DFT results

| compound | symmetry | case | theory | remark | result |
|---|---|---|---|---|---|
| dried amorphous SiO2, with strained, exposed Si and 1.4 free OH per nm² | - | reaction [C6H5N]H* + MoCl5 → [C6H5N]MoCl4* + HCl at a full inhibitor layer of aniline (bound by aniline → C6H6N* + H*; 1.4 per nm²), 1.45 nm² cell, gas at 10 Pa | transition-state theory on HSE06-D3(BJ)//r2SCAN+rVV10 | not checked against measurements; its electronic state is in doubt; one patch of a glass that a learned potential made; the slab has a lower form; with estimated vibrations | Arrhenius activation energy of the reaction from the adsorbed state (400 °C) 1.76 eV; log10 of the rate constant of the reaction from the adsorbed state in s⁻¹ (400 °C) 0.5; log10 of the reverse rate constant in s⁻¹ (400 °C) 3.1; log10 of the reaction probability per collision (400 °C) -9.8 |
| SiH3N(CH3)2(ads) → SiH2N(CH3)2(ads) + H(ads) on Si-terminated PtSi(011) (axes b < a < c) | - | - | harmonic transition-state theory on optB88-vdW//rev-vdW-DF2 | the same calculation in rev-vdW-DF2 missed its lab check on barriers; DFT didn't follow the whole path | log10 of the forward rate constant in s⁻¹ (200 °C) 7.8; log10 of the forward rate constant in s⁻¹ (300 °C) 8.6; log10 of the forward rate constant in s⁻¹ (400 °C) 9.1; log10 of the backward rate constant in s⁻¹ (300 °C, per site at unit coverages) 0.3; log10 of the reaction probability per collision from the gas (300 °C) 0.0 |
| gas-phase reaction TeH(OtBu) → TeH + OtBu | - | - | a collision-limit estimate on r2SCAN-D4//PBE0-D3(BJ) | not checked against measurements; spin-orbit coupling is treated only roughly | log10 of an upper bound on the high-pressure rate constant in s⁻¹ (200 °C) -3.3; log10 of an upper bound on the high-pressure rate constant in s⁻¹ (300 °C) 0.3; log10 of an upper bound on the high-pressure rate constant in s⁻¹ (400 °C) 2.9 |
| TaSi2 | P6222 | 0.2 atomic percent excess tantalum | RPBE + dilute-defect thermodynamics | the same calculation in r2SCAN missed its lab check on diffusion in compounds | effective activation energy at 300 °C of diffusion by the Si vacancy, formation plus migration (in the basal plane) 1.35 eV; effective activation energy at 300 °C of diffusion by the Ta antisite-vacancy pair, formation plus migration (in the basal plane) 2.24 eV; effective activation energy at 300 °C of diffusion by the Si interstitial, formation plus migration (in the basal plane) 5.39 eV |